{"formula": "B12NiO54S11", "sg": "#1", "xc": "r²SCAN+rVV10", "B_0 [GPa]": 41}
{"formula": "AlC2Ta3 MAX phase", "xc": "DFT-r2SCAN", "mass density [g/cm3]": 12.45, "crystal binding energy relative to isolated atoms [eV/atom]": 7.77, "Fermi-level density of states [per eV per atom]": 0.072, "measured": "density = 12.2 g/cm³ (theoretical density from lattice parameters)"}
{"formula": "Ba15F24O4Yb", "sg": "#8", "xc": "PBE0", "theoretical bandgap [eV]": 2.39}
{"formula": "ClHfN", "sg": "#166", "xc": "r²SCAN+rVV10", "B_0 [GPa]": 59}